Computed values

When NpIr2Ge2 (space group I4/mmm) is calculated with SevenNet-l3i5 (machine-learned potential), the enthalpy of formation is -0.36 eV per atom.

When Au2Ag2Sn (space group C2/c) is calculated with HSE06, the V/N is 18.7 A^3/atom.

We ran r2SCAN+rVV10 on HfTaSeTe3 (space group Pm) (under biaxial strain of +1% in the (001) plane) and found that its distance from selenium to the furthest atom in its first coordination sphere is 2.652 Å and its out-of-plane strain normal to (001) is -0.648 %.

We ran r²SCAN on RhCoInAl (space group F-43m) (remark: doubtful: the cells may be in different spin or electronic states, so their differences needn't come from the stated change) and found that its bulk modulus is 182 GPa.

When Zn3CuS4 (space group P-43m) is calculated with LDA, the DOS within ~0.2 eV of EF is 0.579 states/eV per atom.

When MgZnMo2O8 (space group P2) ([010]–[001] shear strain: +2.25%) is calculated with PBEsol, the E(ε) − E(0) is 0.915 meV atom⁻¹ and the shear component of the stress tensor is 1.223 GPa.

We ran MACE-MPA-0+D3(BJ) (machine-learned potential) on SrTiP2O8 (space group P-3m1) and found that its elastic tensor component C44 is 46.25 GPa, its Poisson's ratio from the Hill-averaged bulk and shear moduli is 0.336, its speed of sound (longitudinal, polycrystalline) is 5.827 km/s, its S-wave velocity of the polycrystalline material is 2.894 km/s and its elastic-constant Debye temperature TD is 409.2 K.

When Ni6Al5Ge (space group Cmmm) is calculated with HSE06, the V/N is 11.8 A^3/atom.

When orpiment (As2S3) (under uniaxial strain of -2.4% in the [001] direction) is calculated with GW (G₀W₀@HSE06), the theoretical minimum direct band gap is 3.312 eV. Measurements on unstrained As2S3 (phase not stated) find a smallest direct gap of 2.9 eV (single crystal, optical absorption and reflectivity).

We ran MGGAC on LiCd2GaSe4 (space group I-4) and found that its harmonic average of the effective mass of holes over crystal directions is 0.479 m0.

When FeB2 (space group P6/mmm) (keeping the AlB2 lattice) is calculated with LDA, the DOS within ~0.2 eV of EF is 0.915 states/eV per atom, the mean carrier speed at the Fermi energy is 2.347 10⁵ m/s, the spin polarization ratio near the Fermi energy is -14.55 % and the highest spin moment of any atom is 1.988 μ_B.

When FeAg3F7 (space group Cmmm) is calculated with PBEsol+DMFT, the maximum dynamically screened moment of a d shell in the paramagnetic state is 4.818 μ_B and the largest instantaneous d-shell magnetic moment is 4.835 μ_B.

When C6H6Se6 (space group P21/c) (on the lattice of C6H6S6) is calculated with rVV10 (remark: doubtful), the conduction-band effective mass is 1.16 m0.

When Cu3AsS4 (space group P-43m) is calculated with r2SCAN+D4, the DOS within ~0.2 eV of EF is 0.270 states/eV per atom.

When crystalline borazine (BNH2) (P = 0.5 GPa) is calculated with non-SCC DFTB+LJ (tight binding), the theoretical minimum direct band gap is 5.979 eV.

When LaBi2O4Cl (space group P4/mmm) (under biaxial strain of +0.5% in the (001) plane) is calculated with HSE06, the conduction-band effective mass is 0.30 m0.